| Formula | Space group | Case | Functional | Remark | Result |
|---|---|---|---|---|---|
| MoS2 | - | recoiling S atom, 2H polytype, bonded to 3 Mo, 150-atom cell at 0 K, at r2SCAN+rVV10's lattice, kicked along [-1 0.04 0.96 0.42], 4° from pointing at a bonded neighbour, on a line that passes 0.2 Å from the Mo atom 2.4 Å ahead | r2SCAN molecular dynamics | not checked against measurements | stored energy of the relaxed damage for a recoil energy of 24.8 eV 6.05 eV |
| WS₂ | - | recoiling W atom, 2H phase, CN = 6 (S), 150-atom supercell, T = 0 K, r2SCAN+rVV10 lattice parameters, v₀ ∥ [-1 0.73 0.27 -0.02], 55° from a bond axis, miss distance 0.8 Å to the W atom 3.1 Å ahead, single MD trajectory, 51.4 eV PKA | r²SCAN | not checked against measurements | total formation energy of the relaxed residual defects 13.58 eV |
| InGaZnO₄ | - | recoiling O atom, layered, Ga/Zn-ordered structure, axes b < a < c, bonded to 1 Ga and 3 In, 182-atom cell at 0 K, kicked along [-1 0.76 0.51], 20° from pointing at a bonded neighbour, on a line that passes 0.8 Å from the In atom 2.1 Å ahead, one trajectory after a recoil of 29.7 eV | PBEsol on r2SCAN geometries | not checked against measurements; may depend on the k-points and the cell's size | total formation energy of the relaxed residual defects 4.90 eV |
| GaN | #186 | recoiling Ga atom, wurtzite phase, recoil atom with 4 N bonds, 192-atom simulation cell, 0 K, recoil direction [0.78 0.11 -0.89 -1] at 52° to a bonded neighbour, trajectory missing the Ga atom 4.4 Å ahead by 1.1 Å, one trajectory, 29.7 eV recoil | HSE06 on r2SCAN geometries | not checked against measurements | total formation energy of the relaxed residual defects 11.38 eV |